First-principles data

Crystal, System, Theory, Result
neutral complex [MoO(C₆H₅O₇)(H₂O)₂] in water, "distorted octahedral, doublet, ligand bound by 1 alcohol O and 2 carboxyl O, protonated at carboxyl O; ligand, in any protonation state: citrate", ωB97M-V/SMD//B3LYP-D4 with no outer waters, highest occupied molecular orbital (HOMO) energy -9.317 eV; lowest unoccupied molecular orbital (LUMO) energy (state may be diffuse) -0.744 eV; continuum solvation free energy ΔG_solv -240.9 kJ/mol; electric dipole moment (μ) 14.69 D
[AsO₃(C₂H₃O₂)]2− in water, "tetrahedral, singlet, ligand bound by 1 carboxyl O; ligand, in any protonation state: acetate", ωB97M-V/SMD//B3LYP-D4 with no outer waters, highest occupied molecular orbital (HOMO) energy -9.567 eV; lowest unoccupied molecular orbital (LUMO) energy (state may be diffuse) 0.943 eV; continuum solvation free energy ΔG_solv -895.4 kJ/mol; μ about the COM 6.51 D